Compound & Space group & Case & Functional & Remark & Result \\
\hline
tetragonal W$_4$Ta & No. 87 & - & r²SCAN & - & mean density of states in a window of roughly ±0.4 eV centred on E$_F$ 0.360 states/eV per atom \\
monoclinic Ba$_2$Mg$_4$SbAsBi$_2$ & No. 8 & - & HSE06 & - & alloy formation enthalpy from the P3m1 parent compounds BaMg$_2$SbBi and BaMg$_2$AsBi 3.307 meV/atom \\
MnAl3 & P42/mnm & (100) surface, 9.3 Å film & PBEsol & - & magnetization M 0.18 Bohr magnetons per atom \\
orthorhombic AlIn$_7$As$_8$ & No. 25 & neutral aluminum-on-indium antisite defect (site 2 of 5), 32-atom supercell & r²SCAN & - & average outward displacement of the defect's nearest neighbors -0.138 Å; maximum displacement of a host atom from its unrelaxed position 0.142 Å \\
LaAuAsH & P3m1 & Ge substituting for As, 1 in 8 & HSE06 & - & calculated width of the largest electronic gap close to E$_F$ 0.442 eV; calculated ε(lowest unoccupied) − ε(highest occupied) 0.000 eV \\
trigonal VHf$_2$C$_3$(10$\bar{1}$0) surface & No. 164 & t$_{film}$ = 8.2 Å & v2-sregTM & - & mean density of states in a window of roughly ±0.2 eV centred on E$_F$ 0.467 states/eV per atom \\
Mg2HfZn3 & P4/mmm & - & r²SCAN & - & formation energy -0.14 eV per atom \\
tetragonal ZnPdLaGe$_2$ & No. 119 & indium-on-zinc substitution, substitution level 1/5 & PBEsol & - & mean density of states in a window of roughly ±0.4 eV centred on E$_F$ 0.250 states/eV per atom \\
orthorhombic ZnZr$_2$Si(010) surface & No. 38 & t$_{film}$ = 3.8 Å & HSE06 & doubtful: it includes the strain energy of another functional's geometry & surface energy 2.10 J/m2 \\
Hg2Zn3S5 & Imm2 & (010) surface, 9.9 Å film & Stillinger-Weber (force field) & - & surface energy 0.71 J/m2 \\
monoclinic Al$_2$InP$_3$ & No. 9 & sulfur-on-phosphorus substitution (site 3 of 3), substitution level 1/24 & HSE06 & - & substitution energy E$_{sub}$ 0.54 eV \\
trigonal Sn$_3$Si$_5$ & No. 156 & aluminum-on-tin substitution (next to 3 Si and 1 Sn), 16.7% Al-doped & r²SCAN & - & mean density of states in a window of roughly ±0.4 eV centred on E$_F$ 0.162 states/eV per atom \\
Mn2Ga2Si & P-3m1 & (0001) surface, 10.0 Å film & HSE06 & - & mean density of states in a window of roughly ±0.2 eV centred on E$_F$ 0.388 states/eV per atom; spin polarization ratio near the Fermi energy -18.73 %; largest on-site spin moment 3.901 μ_B \\
triclinic MgP$_2$H$_{10}$O$_{10}$ & No. 2 & germanium-on-phosphorus substitution, substitution level 1/4 & HSE06+D3(BJ) & - & calculated width of the largest electronic gap close to E$_F$ 4.514 eV; calculated ε(lowest unoccupied) − ε(highest occupied) 1.802 eV; net spin magnetic moment per cell 1 μ_B; largest on-site spin moment 0.104 μ_B \\
hexagonal AlCu$_2$Hf & No. 194 & - & PET-OMat-S (machine-learned potential) & - & formation energy -0.33 eV per atom \\
monoclinic KGeF$_2$Cl & No. 11 & - & PBEsol & - & cell volume per atom 21.4 Å³ per atom \\
rhombohedral Ni$_4$Ti$_3$ & No. 148 & - & r²SCAN+rVV10 & - & mean density of states in a window of roughly ±0.4 eV centred on E$_F$ 0.780 states/eV per atom \\
monoclinic ZnBa$_2$O$_3$ & No. 15 & silicon-on-oxygen substitution (site 1 of 4), substitution level 1/12 & HSE06 & - & substitution energy E$_{sub}$ 5.71 eV \\
monoclinic ZnCdS$_2$(010) surface & No. 8 & t$_{film}$ = 5.9 Å & HISS & - & electron affinity (EA) 3.41 eV \\
ZrCuSn & P31m & neutral Sn vacancy (6-fold site), 27-atom cell, from the pure elements & r²SCAN+SOC & doubtful: it includes the strain energy of another functional's geometry & formation energy 2.21 eV \\
Mn2RhSe4 & P1 & neutral Se vacancy (next to 4 Mn and 1 Rh), 35-atom cell & PBEsol & - & mean density of states in a window of roughly ±0.4 eV centred on E$_F$ 0.603 states/eV per atom; largest on-site spin moment 3.318 μ_B \\
W7Ag & Cmmm & (100) surface, 7.9 Å film & HISS & - & calculated E$_g$ 0.00 eV \\
V3N2 & R-3c & (0001) surface, 7.1 Å film & r²SCAN & - & mean nearest-neighbor separation 1.897 Å; vertical distance between the film's topmost and bottommost nuclei 6.448 Å; shortest interatomic distance d$_{min}$ 1.846 Å \\
monoclinic CdAg$_2$SiSSe$_3$ & No. 8 & antimony-on-cadmium substitution, substitution level 1/4 & optB88-vdW & - & calculated ε(lowest unoccupied) − ε(highest occupied) 0.000 eV \\